Calculated properties

Task: estimate the rSCAN result for C2H10N2OTe3W (P21/c, No. 14).
Answer: me* 1.73 mₑ

Q: What does EAM (force field) give for TiPt2Al5 (P2/m)?
A: The lowest q = 0 optical phonon frequency ν_opt (minus sign if imaginary) is 73.07 cm-1.